First-principles data

Compound & Space group & System & experiment & Functional & Remark & Result \\
\hline
orthorhombic CdZnSeTe & #31 & Ga on the Zn site, substituted fraction x = 1/8 & - & r2SCAN & - & length of lattice vector a 4.347 Å; b-axis lattice constant 8.762 Å; unit-cell edge length c 6.040 Å; mean distance between the dopant and its 4 nearest neighbours 2.656 Å; ΔV/V (per-atom volumes) 1.274 % \\
Ga2Al3 & R-3m & Sn substituting for Al (next to 6 Al and 6 Ga), 1 in 21 & - & r2SCAN & - & length of lattice vector a 2.910 Å; unit-cell edge length c 34.34 Å; mean distance between the dopant and its 12 nearest neighbours 2.976 Å; ΔV/V (per-atom volumes) 2.551 % \\
rhombohedral Sr2Pt6BSb & #166 & - & - & r2SCAN & - & length of lattice vector a 5.883 Å; unit-cell edge length c 19.34 Å \\
tetragonal La2Ni4SbAs3 & #115 & Si on the Sb site, substituted fraction x = 1/4 & - & r2SCAN & - & length of lattice vector a 4.266 Å; unit-cell edge length c 9.638 Å; mean distance between the dopant and its 4 nearest neighbours 2.325 Å; ΔV/V (per-atom volumes) -1.617 % \\
orthorhombic ordered CdS0.125Te0.875 & #38 & Br on the Te site (site 4 of 4), substituted fraction x = 1/14 & - & r2SCAN & - & length of lattice vector a 9.229 Å; b-axis lattice constant 9.206 Å; unit-cell edge length c 12.87 Å; mean distance between the dopant and its 4 nearest neighbours 2.944 Å; ΔV/V (per-atom volumes) 0.750 % \\
tetragonal Zr4CrZn3 & #123 & - & - & PBEsol & - & length of lattice vector a 3.271 Å; unit-cell edge length c 13.08 Å; calculated density 7.271 g/cm^3; mean nearest-neighbour (NN) spacing 2.816 Å; min. internuclear distance 2.762 Å \\
triclinic Cs3YF6 & #2 & Se on the F site (site 1 of 3), substituted fraction x = 1/18 & - & PBEsol & - & length of lattice vector a 7.193 Å; b-axis lattice constant 6.779 Å; unit-cell edge length c 7.241 Å; mean distance between the dopant and the closest atom 2.905 Å; ΔV/V (per-atom volumes) 5.048 % \\
WPt12Cu3 & P4/mmm & Ni substituting for Pt (site 5 of 5), 8.33% Ni & - & PBEsol & - & length of lattice vector a 3.859 Å; unit-cell edge length c 15.21 Å; mean distance between the dopant and its 12 nearest neighbours 2.667 Å; ΔV/V (per-atom volumes) -1.756 % \\
orthorhombic Mo12PtGe3 & #47 & As on the Ge site (site 2 of 2), substituted fraction x = 1/6 & - & r2SCAN & - & length of lattice vector a 4.947 Å; b-axis lattice constant 4.952 Å; unit-cell edge length c 9.895 Å; mean distance between the dopant and its 12 nearest neighbours 2.764 Å; ΔV/V (per-atom volumes) -0.019 % \\
alpha-germanium monotelluride & - & - & a = 4.17, c = 10.66 Å (rhombohedral) & r2SCAN & - & length of lattice vector a 4.187 Å; unit-cell edge length c 11.11 Å \\
Mn5Si3-type pentavanadium trisilicide & - & Sb on the Si site, substituted fraction x = 1/12 & - & r2SCAN & doubtful & length of lattice vector a 7.137 Å; unit-cell edge length c 4.836 Å; mean distance between the dopant and its 11 nearest neighbours 2.732 Å; ΔV/V (per-atom volumes) 2.162 % \\
trigonal Sc9Al3O2 & #164 & Co on the Al site (site 1 of 2), 11.1% Co-doped & - & PBEsol & - & length of lattice vector a 6.156 Å; unit-cell edge length c 7.514 Å; mean distance between the dopant and its 12 nearest neighbours 2.999 Å; ΔV/V (per-atom volumes) -0.875 % \\